Computed values

RPBE//rev-vdW-DF2 predicts that Ir(C2H4)Cp adsorbed on Ir(111) (remark: the same calculation in rev-vdW-DF2 missed its lab check) has a formation energy w.r.t. Ir(s) + CH4(g) + H2(g) of 8.68 eV.
transition-state theory on r2SCAN-D4//PBE0-D3(BJ) predicts that the gas-phase reaction GeMe3(NHEt) → GeHMe3 + HN=CHMe (remark: not checked against measurements) has a log10[k∞(200 °C)/s⁻¹] of -19.0, a log10[k∞(300 °C)/s⁻¹] of -13.4 and a log10[k∞(400 °C)/s⁻¹] of -9.4.